Crystal  Symmetry  System  Theory  Volume [Å³ per atom]
Ca$_{2}$RhGaN  #123  -  vdW-DF3-opt1  18.4
Nb3W  Fm-3m  -  PET-MAD-S 1.6 (machine-learned potential)  17.6
La2PdZnAs2O2  P-4m2  +1.6% biaxial strain in the (110) plane  DFT (PBEsol)  18.4
Au$_{6}$Sb$_{3}$TeSe$_{2}$  #8  -  DFT (PBEsol)  22.0